Simulation summary

[DFT (PBEsol)] K2HgGeSe4 [I-42m, No. 121]: bulk modulus K = 23 GPa
[hybrid DFT (HSE06)] Pb2CaNP [P4/mmm, No. 123]: DOS within ~0.2 eV of E_F = 0.209 states/eV per atom
[EV93] Gd2Pd6In [P-3m1, No. 164] (remark: doubtful): DOS within ~0.2 eV of E_F = 0.375 states/eV per atom
[RPA@PBEsol] MnCoAl2 [P4/mmm, No. 123] (remark: doubtful: it includes the strain energy of another functional's geometry): formation enthalpy = -0.34 eV atom⁻¹